Simulation summary

* decomposition of CH<sub>3</sub>NH* to CH<sub>3</sub>* + NH* on D0₂₃-structured (I4/mmm) ZrAl<sub>3</sub>(110) with Al termination: rev-vdW-DF2 r(C···N) of the scissile bond in the transition structure 2.22 Å, imaginary frequency of the transition state (magnitude, rigid slab) 487 cm-1, Bader charge on the adsorbate in the transition state (net) -1.45 e, ΔZPE‡ (forward) -0.17 eV
* HfO<sub>2</sub>:Sr (Pca2₁, 6.25% cation-site substitution, 3.12% of O sites vacant for charge balance), (111) film, +2% biaxial strain, Hf<sub>30</sub>Sr<sub>2</sub>O<sub>62</sub> SQS cell, homogeneous polarization switching via Pbcm with O crossing the cation planes: HSE06 on r²SCAN+rVV10 geometries (remark: not checked against measurements; the polar phase is strongly distorted) ΔE<sub>sw</sub> (switching barrier) 175.1 meV per formula unit
* GeO<sub>2</sub> layer on the (001) surface of germanium, Ge atom (bonded to 1 O at 1.79 Å and 3 Ge at 2.47 to 2.51 Å; 1.5 Å from the defect's centre; 0.9 Å into the amorphous GeO2 from the interface) at an O vacancy (charge 0; 1.5 Å into the amorphous GeO2 from the interface) in a stack: HSE06 (remark: one small model of the interface) IAO partial charge on Ge in the ground state 0.46 e
* cubic ordered In<sub>0.25</sub>Al<sub>0.75</sub>As in P-43m, no. 215, Pt<sub>Al</sub> defect, alloy with an ordered atomic arrangement: r²SCAN with HSE06 band edges (remark: spin-orbit coupling matters here, and is left out; may be too deep; less sure for a partly filled d or f shell) E(-/2-) - E<sub>VBM</sub> 1.74 eV, E<sub>CBM</sub> - E(-/2-) 0.41 eV
* In-Ga-Zn oxide (amorphous, 3:2:1 metal atomic ratio), In atom (bonded to 6 O at 2.09 to 2.40 Å), defect-free quenched configuration #5: r²SCAN (remark: such values missed their lab check, which had only other elements; a learned potential made the glass) ¹¹⁵In quadrupolar coupling constant C_Q -156 MHz, asymmetry parameter η of the electric field gradient tensor 0.39
* hydroxylated α-Al2O3(0001), with 15.3 bridging OH per nm², band of the antisymmetric C-H stretch of CH2 bonded to two C (mixed with the symmetric C-H stretch of CH3 bonded to C; one mode per cell) at the reacting site after the step O-H* + Ru(EtCp)2 → O-Ru(EtCp)* + EtCpH, 1.4 nm² cell: PBEsol (remark: not checked against measurements; the product may have lower forms; rough, from few k-points) total in-plane IR intensity per cell (both components added) 27 km/mol
* diamond cubic silicon, Ge<sub>Si</sub>–Au<sub>Si</sub>, charge +1, spin 1, about Cs symmetry, nucleus: Si with 4 Si at 2.35 to 2.36 Å, 5.94 Å from the atom with the most spin, mean of 4 alike: HSE06 (remark: the ground state is unsure; the isotropic part lacks core polarization) isotropic hyperfine constant a(²⁹Si) -8.44 MHz, anisotropic part b of the silicon-29 hyperfine interaction (where A∥ = a + 2b) -2.31 MHz
* SiO2 on Si(001), O atom (bonded to 2 Si at 1.62 Å with an angle of 128°; 3.6 Å from the defect's centre; 2.8 Å into the amorphous SiO2 from the interface) at a Si dangling bond (backed by three Si, a model of the Pb1 centre) with Al in place of the Si (charge 0; 0.8 Å into the Si from the interface) in a stack: PBEsol ΔSCF on HSE06 geometries (remark: atoms' shifts narrowly missed their lab check; one small model of the interface) XPS binding-energy shift of O 1s from the same atom's defect-free value 0.06 eV, initial-state contribution to the O 1s core-level shift relative to the same atom without the defect 0.10 eV, screening part of the defect-induced O 1s core-level shift (same atom, with vs. without the defect) -0.04 eV
* cubic WN (tungsten mononitride) in Pm-3m, no. 221, bound Cl–vacancy pair, with the vacancy on the N site,, Cl coordinated by 4 W and 8 N: r²SCAN (remark: rough, from a coarse k-mesh) trace of the relaxation volume tensor 11.1 Å^3
* wurtzite gallium(III) nitride, Ir<sub>i</sub> defect, charge 0, spin 1/2, about Cs symmetry, nucleus: Ga with 4 N at 1.88 to 1.96 Å, 3.63 Å from the atom with the most spin, mean of 2 alike: DD-PBE0 on HSE06 geometries (remark: the isotropic part lacks core polarization) A<sub>iso</sub>(⁶⁹Ga) 3.61 MHz, ⁶⁹Ga anisotropic hyperfine parameter b (A∥ = a + 2b) 3.27 MHz
* Rh substituting for one W atom at a depth of 5.1 Å in Si-terminated tetragonal WSi<sub>2</sub>(112): rev-vdW-DF2 height of Rh relative to the top atomic plane of the clean surface -5.10 Å, distance of Rh from the ideal lattice position 0.01 Å, nearest Rh–Si separation 2.63 Å, nearest Rh–W separation 3.17 Å, net charge on rhodium (Bader partitioning) -0.69 e, largest shift in a host atom's position 0.12 Å
* HfF4(100) with one added HfF4 unit, reaction HfH2* + 2 F* → HfH2F2(g) at the added Hf atom (originally bonded to 6 F), 1.52 nm² cell: rev-vdW-DF2//r²SCAN+rVV10 (remark: not checked against measurements) desorption energy of the volatile etch product 1.69 eV
* fluorinated (001) surface of monoclinic HfO<sub>2</sub> with 7.6 bridging F per nm², recoil ejection of Hf from the surface, kick 50° from the outward normal at a random open azimuth to the Hf atom, which has 4 Hf-O and 2 Hf-F bonds to the surface and lies 1.13 Å below the highest atom, 1.06 nm² cell at 0 K, one trajectory after a recoil of 36.23 eV, the departing fragment being the kicked atoms with any ligands that hung on them, less any that have broken away: r²SCAN molecular dynamics (remark: may be off, as the trajectory didn't conserve energy well) sum of the atomic-sphere magnetic moments of the departing fragment at 117.59 fs 0.00 μ_B, sum of the atomic-sphere magnetic moments of the departing fragment at 152.63 fs 0.00 μ_B, sum of the atomic-sphere magnetic moments of the departing fragment at 193.41 fs 0.00 μ_B
* hexagonal TiB<sub>2</sub> (titanium diboride) in P6/mmm, no. 191, Be diffusion via vacancies, Ti-site substitutional–vacancy pair, vacancy also on the Ti site: RPBE on r²SCAN geometries (remark: not checked against measurements; may not be converged with the cell's size) solute–vacancy binding energy (positive = attractive) 0.00 eV
* orthorhombic ordered Mg<sub>0.5</sub>Zn<sub>0.5</sub>O in Pmc2<sub>1</sub>, no. 26, Ru<sub>Mg</sub> defect, alloy with an ordered atomic arrangement: HSE06 q<sub>min</sub> (lowest stable charge state) 0.00 e
* 5-atom niobium cluster supported on bare β-Si<sub>3</sub>N<sub>4</sub>(0001), minimum-energy configuration found, non-reacted with the surface: PBEsol (remark: the same calculation in r2SCAN+rVV10 missed its lab check; an atom lies within the surface; a cluster reacted with the surface in this method; the surface is metastable, as it has a lower form; the flat form isn't level) E<sub>form</sub> per atom (vs. bulk metal) 0.31 eV
* gas-phase oxidative addition MoHCp(CO)2 + SiH2Cl2 → MoH(SiH2Cl)CpCl(CO)2: ωB97M-V//ωB97X-D3(BJ) Eckart transmission coefficient for the highest-energy transition state at 100 °C 1, Eckart transmission coefficient for the highest-energy transition state at 200 °C 1, Eckart transmission coefficient for the highest-energy transition state at 300 °C 1, Eckart transmission coefficient for the highest-energy transition state at 400 °C 1
* V_In near the interface of coherently strained In<sub>0.5</sub>Ga<sub>0.5</sub>As on InP(001), distance from interface 1 into In<sub>0.5</sub>Ga<sub>0.5</sub>As = 5.1 Å, 4 bonds to As: HSE06 (remark: one site in one model; one charge is only metastable; this method missed its lab check) energy of the -2/-3 transition level relative to the valence-band edge of In<sub>0.5</sub>Ga<sub>0.5</sub>As 0.58 eV, E<sub>CBM</sub>(In<sub>0.5</sub>Ga<sub>0.5</sub>As) − ε(-2/-3) -0.07 eV, energy of the -2/-3 transition level relative to the valence-band edge of InP 1.05 eV, E<sub>CBM</sub>(InP) − ε(-2/-3) 0.28 eV
* amorphous Ga-Zn oxide (Ga:Zn = 5:1), O atom (neighbours Ga at 1.91 Å (which has 4 O), Ga at 1.93 Å (4 O), Ga at 2.00 Å (4 O); 2.1 Å from the defect) at an O vacancy (charge +2; the missing O was bonded to 3 Ga; nearest metals Ga at 1.9 Å, Ga at 2.8 Å, Ga at 2.9 Å, Ga at 3.1 Å and Ga at 3.6 Å), 1 eV broadening, energy scale calibrated to ZnO's measured peak: r²SCAN with a full core hole (remark: not checked against measurements; a learned potential made the glass; includes a lasting rearrangement of the glass) absolute height of the 1st of 2 peaks in the oxygen K-edge absorption spectrum 1.77 Mb, O K-edge absorption cross section at the 2nd of 2 peaks 0.61 Mb
* H/InN(000-1), reaction Ga(C2H5)3(g) + H* → Ga(C2H5)2* + C2H6(g) (exchange with a surface group; the molecule's C atom bonds to the surface group's H atom, and the rest of the molecule stays on the surface) at a surface N atom, 0.75 ML H coverage, 1.30 nm² surface cell: transition-state theory on r²SCAN+rVV10 (remark: not checked against measurements) base-10 logarithm of the rate constant (s⁻¹) at 400 °C, with the adsorbed state as the initial state 3.4, base-10 logarithm of the rate constant (s⁻¹) at 550 °C, with the adsorbed state as the initial state 5.3, base-10 logarithm of the rate constant (s⁻¹) at 700 °C, with the adsorbed state as the initial state 6.5
* antimony-doped Zn<sub>2</sub>SnO<sub>4</sub> (P<sub>4122</sub>) (Sb on 3.12% of Zn sites, 7.7 × 10²⁰ Sb atoms per cm³), periodic array of neutral dopants, site beside 4 O, at the undoped r2SCAN lattice, a competing form, moved to the site beside 6 O, site symmetry 2: r²SCAN (remark: not checked against measurements) ΔE vs. the preferred site-symmetry-2 configuration 0.40 eV, average distance from Sb to its nearest neighbors 2.264 Å, smallest first-neighbour distance around antimony 2.115 Å, max. Sb NN distance 2.422 Å, distance of Sb from the ideal lattice position 0.07 Å
* clean GaAs(001)-c(4×4)β, strained by +3.0% in its plane, neutral Sb atom on As's site, 1.35 nm² slab cell: ωB97M-V//r²SCAN+rVV10 (remark: r2SCAN+rVV10 missed its lab check) ΔE<sub>seg</sub> from layer 8 to the top layer (negative values favour segregation) -0.71 eV, segregation energy from the eighth atomic layer to the second atomic layer (a fourfold site next to two anions) (negative if favourable) -0.31 eV, segregation energy from the eighth atomic layer to the second atomic layer (a threefold site next to one anion) (negative if favourable) -0.42 eV, segregation energy to the fourth atomic layer, referenced to the eighth layer (negative if favorable) -0.21 eV, segregation energy E(L6) − E(L8) 0.04 eV
* an O vacancy near the interface of SiO2 on Si0.75Ge0.25(110) strained to Si, 0.7 Å into the amorphous SiO2 from interface 1, at a site bonded to 2 Si, Fermi level at the VBM of Si0.75Ge0.25, against O2 molecules: r²SCAN (remark: one site in one model; not checked against measurements) E^f (q = 0) 5.07 eV
* MoP in P-6m2, dissolved Hf, rich limits set by the pure elements or spontaneous vacancies, ignoring other compounds: RPBE on r²SCAN geometries (remark: the same calculation in r2SCAN missed its lab check; this route is in doubt) equilibrium E<sub>a</sub> for Mo-vacancy-assisted diffusion from the ground-state site, Mo-rich 5.88 eV, activation energy for Mo-vacancy-mediated diffusion at equilibrium under P-rich conditions, referenced to the most stable site 4.63 eV
* Cu(C<sub>6</sub>H<sub>18</sub>N<sub>4</sub>)(H<sub>2</sub>O)²⁺ (aq), square pyramidal, doublet, ligand bound by 4 amine N; ligand, in any protonation state: triethylenetetramine: B3LYP-D4/C-PCM with no outer waters length of the O–H bond to the most positive H atom 0.970 Å, zero-point vibrational energy 763.2 kJ mol⁻¹, number of atoms directly bonded to the copper atom 5
* chlorine substituting for oxygen in amorphous InGaZnO<sub>4</sub>, O site originally coordinated by Zn (1.91 Å) and three In (2.16, 2.16 and 2.29 Å): HSE06 (remark: a learned potential made the glass; not checked against measurements; one site in one model) Fermi level, counted upwards from the conduction band minimum, at which the ion takes two electrons and parts into a neutral O vacancy and a distant ion (charge +1) 0.47 eV
* a-Ga-Zn-O (cation ratio Ga:Zn = 1:5), O atom (bonded to 3 Zn; to 4 Zn without the defect; 2.36 Å from the defect) at an O vacancy (charge +2; the missing O was bonded to 4 Zn; nearest metals Zn at 2.1 Å, Zn at 2.6 Å, Zn at 2.7 Å, Zn at 2.8 Å and Zn at 3.4 Å): LAK on r²SCAN geometries (remark: such values missed their lab check; a learned potential made the glass) ¹⁷O C_Q 2.71 MHz
* amorphous In-Zn oxide (In:Zn = 1:5), O atom (bonded to 4 Zn; 3.90 Å from the defect) at an O vacancy (charge 0; the missing O was bonded to 1 In and 3 Zn; nearest metals Zn at 1.6 Å, Zn at 2.1 Å, Zn at 2.3 Å, In at 2.6 Å and Zn at 3.3 Å): LAK on r²SCAN geometries (remark: such values missed their lab check; a learned potential made the glass) ¹⁷O C_Q 1.22 MHz
* β-Ga2O3 in C2/m, Al on Ga's site next to a vacancy of O, on the Ga site with 6 O neighbours at a mean 2.00 Å and the O site with 4 Ga neighbours at a mean 2.01 Å, net spin 0 μB at charge +2 and 1 μB at charge +1, in a metastable form at charge +1: DD-r²SCAN (remark: one charge is never the lowest (negative U); it has rearranged away from the named sites; the pair isn't bound at some charges; from an extrapolated curve; such values missed their lab check) structural relaxation energy of the q = +1 state from the atomic positions of the q = +2 state 0.95 eV, Huang–Rhys factor S for relaxation in charge state +1 from the geometry of charge state +2 29
* Se-doped layered hexagonal Zn<sub>0.67</sub>Mg<sub>0.33</sub>O, held flat, with Se on 8.33% of anion sites, unstressed, disorder represented by a single Zn<sub>32</sub>Mg<sub>16</sub>O<sub>44</sub>Se<sub>4</sub> quasirandom cell: r²SCAN+rVV10 mean Zn charge state from Bader partitioning, positive for electron loss 1.24 e, mean Mg charge state from Bader partitioning, positive for electron loss 1.74 e, mean Se charge state from Bader partitioning, positive for electron loss -0.91 e, mean O charge state from Bader partitioning, positive for electron loss -1.45 e
* CH<sub>3</sub>CH(CH<sub>2</sub>)CH<sub>3</sub> group transfer from adsorbed Al(CH<sub>3</sub>CH(CH<sub>2</sub>)CH<sub>3</sub>)(CH<sub>2</sub>CHCH<sub>2</sub>) to the Al-terminated Ni<sub>2</sub>Al<sub>3</sub>(10-11) surface leaving adsorbed Al(CH<sub>2</sub>CHCH<sub>2</sub>): rev-vdW-DF2 (remark: this method missed its lab check) transition-state energy relative to the adsorbed reactant 0.70 eV
* the second intermediate in the aqueous oxidation of the In-As bond of In(OH)2(H2O)-AsH2 (a cluster model of InAs) by H2O2, 1 further explicit water, etchant at 1 mol/L, multistep oxidation; at this point: with the bond whole and a new group other than water on the metal after the oxidant has split: ωB97M-V/SMD//B3LYP-D4 In–As(leaving group) Wiberg bond index 0.52, IAO charge on the central In atom 1.45 e, IAO atomic charge on the departing As atom 0.77 e